DFT results

According to DFT (r2SCAN), an O vacancy with Mg in place of Hf beside it near the interface of amorphous HfO2 on amorphous SiO2 (d_int = 1.2 Å (in a-HfO2, from interface #1)) (remark: one site in one model; shallow levels aren't counted; a nearby site is lower; a lower state of another sort isn't counted) has a stable charge with the Fermi level at the VBM of amorphous HfO2 of 0.00 e and a stable charge with the Fermi level at the CBM of amorphous HfO2 of -2 e.